Simulation summary

At the r2SCAN ΔSCF on r2SCAN+rVV10 geometries level, a surface Zn atom (bonded to 3 O, and to O of the adsorbate; level with the adsorbate-free surface's top heavy atom; Zn-O 1.90 to 1.99 Å, Zn-adsorbate O 1.98 Å) beside reacted HCOOH (split into CHO2 (on Zn) and H (on O)) on bare wurtzite ZnO(10-10) (coverage 0.75 per nm²) (remark: its calibration, in a metal, may not carry over; other products may be lower) shows a Zn 2p3/2 binding energy (referenced to the vacuum level of the adsorbate-free surface, calibrated to one measured line) of 1026.12 eV.